DFT results

Ra2TeF2 (100) [I4/mmm] (8.9 Å film) was studied in HLE16, where its calculated band gap equals 1.25 eV.